Calculated properties

Compound	Symmetry	Functional	Highest phonon frequency ω$_{max}$ [cm^-1]	Frequency of the uppermost LO branch as q → 0 [cm^-1]	Phonon band centre [cm^-1]	T$_D$ derived from the average phonon frequency [K]	Width of the widest forbidden frequency range between phonon bands [cm^-1]	Zero-point vibrational energy [meV atom⁻¹]
CaMg$_2$P$_2$	P-3m1	r2SCAN meta-GGA	401	401	235	450	0	43.6